NiAl7 (space group I4/mmm) (+2.4% biaxial strain in the (001) plane) was studied in MEAM (force field) (remark: without LO-TO splitting), where its highest optical phonon frequency at Γ equals 380 cm-1.
Cd6S3Se2Te (space group P3m1) (-1.5% biaxial strain in the (0001) plane) was studied in DFT (PBE), where its strain perpendicular to the (0001) plane equals 1.265 %.